{"compound": "Fe2Co3Pt", "space_group": "Cmmm", "system": "under biaxial strain of -0.8% in the (100) plane", "method": "EAM (force field)", "mean atomic volume [Å³/atom]": 11}